Computed values

| crystal | space group | system | theory | result |
|---|---|---|---|---|
| In₂Al₃P₃Sb₂ (112̄0) surface | R3m, no. 160 | 6.2 Å slab | HSE | E_vac − E_CBM 4.61 eV |
| Ta2MoCo | P4/mmm | - | EAM (force field) | G_VRH 64.39 GPa; Hill Young's modulus EH 172.8 GPa; C11 231.7 GPa; C12 158.4 GPa; C13 154.9 GPa; C33 243.1 GPa |